Calculated properties

Task: estimate the rev-vdW-DF2//r²SCAN+rVV10 result for GeCl4 adsorbed on a-HfO2 slab with 6.7 surface OH per nm² (1.19 nm² surface unit cell) (remark: not checked against measurements; one patch of a glass that a learned potential made).
Answer: energy change on adsorption of the intact molecule (negative if bound) -1.00 eV

Q: What does optB88-vdW//r²SCAN+rVV10 give for Mo(CO)6 adsorbed on a full inhibitor layer of methanesulfonic acid (bound by MeSO3H → CH3SO3* + ½ H2; 5.6 per nm²) on bare (100) face of TiN (1.78 nm² surface unit cell) (remark: not checked against measurements)?
A: The energy change on adsorption of the intact molecule (negative if bound) is -0.47 eV.

Task: estimate the rev-vdW-DF2//r²SCAN+rVV10 result for (cyclopentadienyl)tris(dimethylamido)hafnium adsorbed on Si(110):H with one Si–H bond per top-layer atom (1.25 nm² surface unit cell) (remark: not checked against measurements).
Answer: energy change on adsorption of the intact molecule (negative if bound) -0.59 eV

Q: What does rev-vdW-DF2//r²SCAN+rVV10 give for bis(cyclopentadienyl)dimethylhafnium adsorbed on a full inhibitor layer of 3-hexyne (bound by hexyne → C6H9* + ½ H2; 3.2 per nm²), less one molecule per cell, on bare Ru(0001) surface (1.57 nm² surface unit cell) (remark: not checked against measurements)?
A: The energy change on adsorption of the intact molecule (negative if bound) is -0.51 eV.

Task: estimate the rev-vdW-DF2//r²SCAN+rVV10 result for HfCl4 adsorbed on a full inhibitor layer of butanethiol (bound by BuSH → C4H9S* + ½ H2; 5.3 per nm²) on (2×1)-O/W(110) with 1/2 ML of O at 3-fold sites (1.70 nm² surface unit cell) (remark: not checked against measurements).
Answer: energy change on adsorption of the intact molecule (negative if bound) -0.33 eV

Task: estimate the r²SCAN+rVV10 result for tricarbonyl(trimethylenemethane)ruthenium adsorbed on a full inhibitor layer of benzoic acid (bound by PhCOOH + OH* → C7H5O2* + H2O; 3.4 per nm²) on a-SiO2 slab with 4.1 surface OH per nm² (1.45 nm² surface unit cell) (remark: not checked against measurements; one patch of a glass that a learned potential made; the slab has a lower form).
Answer: energy change on adsorption of the intact molecule (negative if bound) -0.60 eV

Q: What does rev-vdW-DF2//r²SCAN+rVV10 give for dicarbonyl(cyclopentadienyl)cobalt adsorbed on a full inhibitor layer of acetylacetone (enol) (bound by Hacac → C5H7O2* + ½ H2; 2.7 per nm²) on bare Cu(111) surface (1.48 nm² surface unit cell) (remark: not checked against measurements; the inhibitors move aside, over an unknown barrier)?
A: The energy change on adsorption of the intact molecule (negative if bound) is -0.32 eV.

Q: What does optB88-vdW//r²SCAN+rVV10 give for tricarbonyl(trimethylenemethane)ruthenium adsorbed on a full inhibitor layer of acetic acid (bound by AcOH → C2H3O2* + ½ H2; 7.2 per nm²), less one molecule per cell, on bare Pt(111) surface (1.67 nm² surface unit cell) (remark: not checked against measurements)?
A: The energy change on adsorption of the intact molecule (negative if bound) is -0.68 eV.

Task: estimate the optB88-vdW//r²SCAN+rVV10 result for HfCl4 adsorbed on a full inhibitor layer of 3-hexyne (bound by hexyne → C6H9* + ½ H2; 3.2 per nm²), less one molecule per cell, on bare cubic TaN(100), distorted (1.54 nm² surface unit cell) (remark: not checked against measurements; includes a rearrangement of the surface; it binds more strongly between the inhibitors; its electronic state is in doubt; the ideal slab's distortion is peculiar to this cell).
Answer: energy change on adsorption of the intact molecule (negative if bound) -1.15 eV

Q: What does rev-vdW-DF2//r²SCAN+rVV10 give for HfCl4 adsorbed on a full inhibitor layer of aniline (bound by aniline → C6H6N* + ½ H2; 2.4 per nm²) on bare Ta(110) surface (1.23 nm² surface unit cell) (remark: not checked against measurements)?
A: The energy change on adsorption of the intact molecule (negative if bound) is -0.78 eV.

Task: estimate the rev-vdW-DF2//r²SCAN+rVV10 result for MoF6 adsorbed on a full inhibitor layer of (dimethylamino)trimethylsilane (bound by SiMe3(NMe2) → SiC5H14N* + ½ H2; 2.0 per nm²) on bare Mo(110) surface (1.54 nm² surface unit cell) (remark: not checked against measurements).
Answer: energy change on adsorption of the intact molecule (negative if bound) -2.00 eV

Task: estimate the ωB97M-V//r²SCAN+rVV10 result for tetrakis(ethylmethylamido)hafnium adsorbed on (0001) face of beta-Si3N4 with a mixed termination of 6.0 Cl and 6.0 NH per square nanometre (1.50 nm² surface unit cell) (remark: not checked against measurements).
Answer: energy change on adsorption of the intact molecule (negative if bound) -0.78 eV

Task: estimate the optB88-vdW//r²SCAN+rVV10 result for MoO2Cl2 adsorbed on a full inhibitor layer of 3-hexyne (bound by hexyne + H* → C6H11*; 2.7 per nm²), less one molecule per cell, on amorphous WO3 with 4.1 OH per nm² (a model of tungsten's native oxide) (1.46 nm² cell) (remark: not checked against measurements; one patch of a glass that a learned potential made).
Answer: energy change on adsorption of the intact molecule (negative if bound) -0.72 eV

Task: estimate the optB88-vdW//r²SCAN+rVV10 result for tetrakis(dimethylamido)hafnium adsorbed on a full inhibitor layer of aniline (bound by aniline + OH* → C6H6N* + H2O; 3.8 per nm²) on disordered RuO2 layer on Ru(0001), with 3.8 OH per nm² (a model of ruthenium's native oxide) (1.57 nm² cell) (remark: not checked against measurements; its electronic state is in doubt; one patch of a glass that a learned potential made).
Answer: energy change on adsorption of the intact molecule (negative if bound) -0.91 eV

Task: estimate the ωB97M-V//r²SCAN+rVV10 result for HfCl4 adsorbed on a full inhibitor layer of acetic acid (bound by AcOH + OH* → C2H3O2* + H2O; 4.5 per nm²), less one molecule per cell, on hydroxylated monoclinic ZrO2(-111), with 4.5 bridging OH per nm² (1.33 nm² cell) (remark: not checked against measurements).
Answer: energy change on adsorption of the intact molecule (negative if bound) -2.60 eV

Q: What does ωB97M-V//r²SCAN+rVV10 give for HfCl4 adsorbed on a full inhibitor layer of (dimethylamino)trimethylsilane (bound by SiMe3(NMe2) + H* → SiC3H9* + C2H7N; 2.8 per nm²) on wurtzite-phase ZnO(0001) hydroxylated to a coverage of 5.6 bridge-bonded OH per nm² (1.44 nm² surface unit cell) (remark: not checked against measurements; it binds more strongly between the inhibitors; the polar slab has an unscreened field)?
A: The energy change on adsorption of the intact molecule (negative if bound) is -0.38 eV.

Q: What does HSE06-D3(BJ)//r²SCAN+rVV10 give for WOCl4 adsorbed on a full inhibitor layer of aniline (bound by aniline + OH* → C6H6N* + H2O; 4.5 per nm²) on a-Al2O3 slab with 7.2 surface OH per nm² (1.11 nm² surface unit cell) (remark: not checked against measurements; its electronic state is in doubt; one patch of a glass that a learned potential made; the slab has a lower form)?
A: The energy change on adsorption of the intact molecule (negative if bound) is -0.55 eV.

Q: What does ωB97M-V//r²SCAN+rVV10 give for Si3H8 adsorbed on H-covered Si0.5Ge0.5(100)-(2×1) in which both atoms of every dimer carry one H each (1.22 nm² surface unit cell) (remark: not checked against measurements; one random arrangement of the alloy)?
A: The energy change on adsorption of the intact molecule (negative if bound) is -0.63 eV.

Task: estimate the optB88-vdW//r²SCAN+rVV10 result for MoO2Cl2 adsorbed on a full inhibitor layer of (dimethylamino)trimethylsilane (bound by SiMe3(NMe2) → SiC5H14N* + ½ H2; 2.0 per nm²) on bare Rh(111) surface (0.99 nm² surface unit cell) (remark: not checked against measurements; its electronic state is in doubt; r2SCAN+rVV10's magnetism here may be an artefact).
Answer: energy change on adsorption of the intact molecule (negative if bound) -1.72 eV

Q: What does r²SCAN+rVV10 give for bis(ethylcyclopentadienyl)ruthenium adsorbed on a full inhibitor layer of aniline (bound by aniline + OH* → C6H6N* + H2O; 3.3 per nm²) on hydroxylated hexagonal La2O3(0001), with 10.0 OH per nm² (1.20 nm² cell) (remark: not checked against measurements; the slab has a lower form; the surface has many forms, and lower ones may exist)?
A: The energy change on adsorption of the intact molecule (negative if bound) is -0.79 eV.

Task: estimate the optB88-vdW//r²SCAN+rVV10 result for bis(ethylcyclopentadienyl)ruthenium adsorbed on a full inhibitor layer of aniline (bound by aniline + OH* → C6H6N* + H2O; 2.7 per nm²), less one molecule per cell, on Mo native oxide, modeled as a-MoO3 with 4.1 OH/nm² (1.46 nm² surface unit cell) (remark: not checked against measurements; one patch of a glass that a learned potential made).
Answer: energy change on adsorption of the intact molecule (negative if bound) -1.25 eV

Q: What does rev-vdW-DF2//r²SCAN+rVV10 give for (cyclopentadienyl)tris(dimethylamido)hafnium adsorbed on bare Ir(111) surface (1.02 nm² surface unit cell) (remark: this method missed its lab check on desorption; crowded by its periodic images; the adsorbed molecule has a nearly broken bond)?
A: The energy change on adsorption of the intact molecule (negative if bound) is -3.17 eV.

Q: What does r²SCAN+rVV10 give for TiCl4 adsorbed on a full inhibitor layer of acetylacetone (enol) (bound by Hacac + OH* → C5H7O2* + H2O; 2.0 per nm²) on amorphous TiO2 with 4.1 OH per nm² (1.46 nm² cell) (remark: not checked against measurements; one patch of a glass that a learned potential made)?
A: The energy change on adsorption of the intact molecule (negative if bound) is -1.18 eV.